Simulation summary

Formula	Symmetry	System	Method	Remark	Result
amorphous In-Ga-Zn-O (In:Ga:Zn = 1:1:2)	-	Zn atom (bonded to 3 O and 2 H; to 4 O without the defect; 1.91 Å from the defect) at an O vacancy holding two H (charge 0; as two H on metals; the missing O was bonded to 1 In, 1 Ga and 2 Zn; nearest metals In at 1.9 Å, Zn at 2.4 Å, Zn at 2.4 Å, Ga at 2.7 Å and Zn at 3.4 Å)	r²SCAN	such values missed their lab check; a learned potential made the glass; includes a lasting rearrangement of the glass	⁶⁷Zn NQCC (C_Q) -28.3 MHz; electric-field-gradient (EFG) asymmetry η 0.86
a-SiO2 with an OH site density of 4.1 sites/nm²	-	trimethylaluminium adsorbed on a full inhibitor layer of (dimethylamino)trimethylsilane (bound by SiMe3(NMe2) + H* → SiC3H9* + C2H7N; 2.8 per nm²), 1.45 nm² supercell, gas pressure 10 Pa	transition-state theory on r²SCAN+rVV10	not checked against measurements; one patch of a glass that a learned potential made; the slab has a lower form; with estimated vibrations	log10(equilibrium coverage) of the molecularly adsorbed species at 250 °C, as a fraction of sites and with reactions neglected -7.1
polar orthorhombic (Pca21) ZrO2 with Lu on 6.25% of the cation sites and Nb on 6.25% of the cation sites	-	stress-free, one quasi-random Zr28Lu2Nb2O64 cell, uniform polarization reversal with oxygen crossing the cation planes, through Pbcm	r²SCAN+rVV10	-	mean anion shift relative to the cation sublattice 0.697 Å; mean effective charge of an anion over its switching displacement -2.02 e
In–O bond cleavage by F⁻ in the indium silicate cluster model In(OH)2(H2O)-OSi(OH)3 in aqueous solution	-	microsolvated by 3 extra waters, 1 mol/L etchant, metal binds the entering ligand first	PBE0-D3(BJ)/SMD//B3LYP-D4	this method missed its lab check; includes the metal's uptake of water; the metal may hold too few waters; forms with a further bridge, which can be much lower, were left out	G_rel of the product complex (25 °C, reference: infinitely separated reactants) -14.5 kJ mol⁻¹
reaction SiI* + H* → HI* + Si* on Si-terminated NbSi2(10-12)	-	-	harmonic transition-state theory on r²SCAN+rVV10//rev-vdW-DF2	the same calculation in rev-vdW-DF2 missed its lab check on barriers; a pose with a barely broken bond is lower; the saddle is mainly another motion than the bond's breaking	log10 of the site-normalized forward rate constant in s⁻¹ at unit coverages, 200 °C -9.6; log10 of the site-normalized forward rate constant in s⁻¹ at unit coverages, 300 °C -5.4; log10 of the site-normalized forward rate constant in s⁻¹ at unit coverages, 400 °C -2.5
clean (110) surface of molybdenum	-	bis(acetylacetonato)dioxomolybdenum adsorbed on a full inhibitor layer of (dimethylamino)trimethylsilane (bound by SiMe3(NMe2) → SiC5H14N* + ½ H2; 2.0 per nm²), less one molecule per cell,, surface cell area 1.54 nm²	transition-state theory on rev-vdW-DF2//r²SCAN+rVV10	not checked against measurements; its electronic state is in doubt; with estimated vibrations	activation energy for molecular desorption from the Arrhenius equation at 250 °C 5.21 eV; log10 of the molecular desorption rate constant in s⁻¹ at 150 °C -39.9; log10 of the molecular desorption rate constant in s⁻¹ at 250 °C -28.0; log10 of the molecular desorption rate constant in s⁻¹ at 350 °C -20.0
anatase TiO2:Ga,W (2 Ga and 1 W at Ti sites, 8-formula-unit cell)	-	lowest in energy of the configurations sampled, Cm structure relaxed to zero stress, undistorted anatase axes a ≤ b	GGA-PBEsol	the same calculation in r2SCAN+rVV10 missed its lab check	polar soft-mode frequency ω_SM along a 146 cm⁻¹; ω_soft (E ∥ b) 132 cm⁻¹; soft TO mode frequency for E ∥ c 312 cm⁻¹; Δε_soft/ε_ion along a 0.14; b-axis soft-mode contribution normalized to the b-axis ionic dielectric constant 0.20; relative contribution of the soft mode to the lattice dielectric constant along c 0.29
initially bare rutile-phase TiO2(110) with O replaced by Cl (2 Cl per O) at an areal density of 2.6 O nm⁻²	-	1.15 nm² supercell	rev-vdW-DF2//r²SCAN+rVV10	a rebuilt layer, which a real surface needn't reach; sensitive to the slab's thickness	ΔE_vac vs. the unmodified surface (referenced to the potential deep in the slab) 0.82 eV
amorphous In-Ga-Zn-O (In:Ga:Zn = 1:3:2)	-	In atom (neighbours O at 2.08, 2.09, 2.13, 2.24 and 2.27 Å; nearest metal Ga at 2.99 Å; 2.59 Å from the defect) at an O vacancy (charge +1; the missing O was bonded to 3 In and 1 Ga; nearest metals Ga at 1.8 Å, In at 2.4 Å, In at 2.5 Å, In at 2.6 Å and Zn at 3.0 Å)	HSE06 on r²SCAN geometries	a learned potential made the glass; this form is never the stable one in HSE06	local s spin magnetization inside the PAW sphere 0.005 electrons; α minus β p-electron population in the atom's PAW sphere 0.001 electrons; d spin density integrated over the atom's PAW sphere 0.001 electrons
dissociative electron attachment to gas-phase TiCl(NH2) yielding Cl⁻ and Ti(NH2)	-	-	B2GP-PLYP-D3(BJ)//ωB97X-D3(BJ)	not checked against measurements	thermochemical threshold E_th(0 K) 1.59 eV
amorphous Si3N4 with 4.3 NH2 and 4.3 NH per nm²	-	reaction [CHO2]* + Ru(EtCp)2 → EtCp* + [CHO2]Ru(EtCp) (Ru(EtCp)2 = bis(ethylcyclopentadienyl)ruthenium) at a full inhibitor layer of HCOOH (bound by HCOOH + NH2* → CHO2* + NH3; 4.3 per nm²), 1.16 nm² cell, gas at 10 Pa	transition-state theory on rev-vdW-DF2//r²SCAN+rVV10	not checked against measurements; a higher saddle may lie on the way; from a constrained structure, not a true saddle; its edge-sharing tetrahedra may be unusually reactive; one patch of a glass that a learned potential made; the slab has a lower form; with estimated vibrations	log10 of the site-normalized net reaction rate in s⁻¹ at 150 °C, with competing channels neglected -39.3; log10 of the site-normalized net reaction rate in s⁻¹ at 250 °C, with competing channels neglected -32.0; log10 of the site-normalized net reaction rate in s⁻¹ at 350 °C, with competing channels neglected -27.1
Si (001) (2×1 phase, H-capped elsewhere)	-	band of the antisymmetric Ge-H stretch of GeH3 bonded to Ge (2 modes per cell) at the reacting site after the step GeH4(g) → GeH3* + H* (at the two atoms of one dimer (bare Ge and bare Ge)), 2.4 nm² surface cell	GGA-PBEsol	not checked against measurements; the product may have lower forms	IR band intensity per simulation cell (electric field along the surface normal) 16 km/mol
amorphous indium gallium oxide with an atomic In:Ga ratio of 3:1	-	Ga atom (bonded to 4 O; 3.34 Å from the defect) at interstitial H (charge -1; as H on metal; nearest metals In at 1.8 Å, In at 2.0 Å, Ga at 3.3 Å, Ga at 3.4 Å and Ga at 3.5 Å)	r²SCAN	such values missed their lab check; a learned potential made the glass; usually not the lowest form at this charge; includes a lasting rearrangement of the glass	nuclear quadrupole coupling constant C_Q of ⁷¹Ga 13.7 MHz; electric-field-gradient (EFG) asymmetry η 0.46
sinoite (N2OSi2)	-	Cu substituting for Si (CuSi)	DD-RSH-CAM	a charge may not be stable; this method missed its lab check	lower end of the stable charge-state range -3 e
reaction Rh(acac)(CO)2(g) + 3/2 CH3OH(g) → Rh(s) + 3/2 HCHO(g) + 3/2 C2H2(g) + 4 CO(g) + 7/2 H2(g)	-	acac: acetylacetonate	r²SCAN+rVV10//rev-vdW-DF2	this method missed its lab check, putting depositions too far uphill	reaction energy from total electronic energies 10.67 eV; reaction Gibbs energy at 200 °C with all gaseous species at partial pressures of 1 bar 4.08 eV; reaction Gibbs energy at 300 °C with all gaseous species at partial pressures of 1 bar 2.96 eV; reaction Gibbs energy at 400 °C with all gaseous species at partial pressures of 1 bar 1.84 eV
CSi	P6_3mc	(3,3) stacking fault on (0001), 4H, Zhdanov sequence along the outward normal of the Si face	LDA on r²SCAN geometries	-	−eΔφ across the fault, going toward the cation face (φ = electrostatic potential) -0.124 eV
aqueous conversion of [Pb(C6H4O2)(H2O)2] (distorted seesaw, singlet, ligand bound by 2 phenolic O) to [Pb(C6H4O2)(H2O)] (trigonal pyramidal, singlet, ligand bound by 2 phenolic O)	-	balanced by liquid water; ligand, in any protonation state: catecholate	ωB97M-V/SMD//B3LYP-D4 with no outer waters	not checked against measurements	ΔG°(25 °C) -5.6 kJ mol⁻¹
gaseous PtO	-	10 Pa in N2 carrier gas at 100 Pa	unimolecular rate theory on r²SCAN-D4//PBE0-D3(BJ)	the same calculation in ωB97M-V missed its lab check on main-group rates; spin-orbit coupling is treated only roughly; a ground state's spin is unsure	log10 of the upper limit to the total single-step unimolecular decomposition rate in s⁻¹ at 100 °C -50.7; log10 of the upper limit to the total single-step unimolecular decomposition rate in s⁻¹ at 200 °C -38.6; log10 of the upper limit to the total single-step unimolecular decomposition rate in s⁻¹ at 300 °C -30.7; log10 of the upper limit to the total single-step unimolecular decomposition rate in s⁻¹ at 400 °C -25.1
low-density amorphous InGaZnO4 (5.53 g/cm³)	-	O atom (bonded to 2 Ga and 1 Zn at 1.78 to 2.01 Å), sample 5, generated by quenching, no defect introduced	r²SCAN	such values missed their lab check; a learned potential made the glass	oxygen-17 quadrupolar coupling C_Q 5.58 MHz; electric-field-gradient (EFG) asymmetry η 0.30
surface decomposition of AlHCl2* to AlHCl* + Cl* on the Al termination of Al3Ti(110)	-	-	harmonic transition-state theory on r²SCAN+rVV10//rev-vdW-DF2	the same calculation in rev-vdW-DF2 missed its lab check on barriers	log10(k_f/s⁻¹) at 200 °C 9.0; log10(k_f/s⁻¹) at 300 °C 9.7; log10(k_f/s⁻¹) at 400 °C 10.2; common logarithm of the rate constant of the back reaction in s⁻¹ per site, at 300 °C and unit coverages 12.0; log10 of the reactive sticking coefficient at 300 °C 0.0
added copper atom in amorphous SiO2 of normal density made by bond switching	-	q = 0 e, averaged over the simulation cells	r²SCAN+rVV10 on r²SCAN geometries	not checked against measurements; the glass is a bond-switching model	migration barrier over 10 Å from the lowest-energy site 0.39 eV
one Na atom on suspended single-layer 1H-WSe2 with a vacancy cluster of one W plus its six nearest-neighbour Se atoms	-	at the top of the penetration barrier	r²SCAN+rVV10	-	atom-to-midplane distance of the sheet 0.00 Å; Bader charge of Na 0.79 e; Na magnetic moment (Hirshfeld) 0.01 Bohr magnetons; total magnetization 1 Bohr magnetons; shortest Na–W distance d_min 3.24 Å; sheet deformation energy 0.07 eV
initially bare amorphous HfO2, after replacing 5.0 O per nm² by 2 Cl each	-	removal of one surface atom as HfCl4(g), 1.20 nm² cell	rev-vdW-DF2//r²SCAN+rVV10	not checked against measurements; a rebuilt layer, which a real surface needn't reach; an upper bound; one patch of a glass that a learned potential made	removal energy at the easiest site found, with any ligands taken from the surface 1.56 eV
amorphous In-Ga-Zn-O (In:Ga:Zn = 1:4:1)	-	Ga atom (bonded to 4 O; 2.79 Å from the defect) at an O vacancy holding two H (charge +2; as one H on metal and a hydroxyl; the missing O was bonded to 1 In and 2 Ga; nearest metals Ga at 1.6 Å, Ga at 2.0 Å, In at 2.6 Å, Ga at 3.2 Å and Ga at 3.3 Å)	HSE06 on r²SCAN geometries	such values missed their lab check; a learned potential made the glass	nuclear quadrupole coupling constant C_Q of ⁷¹Ga 18.0 MHz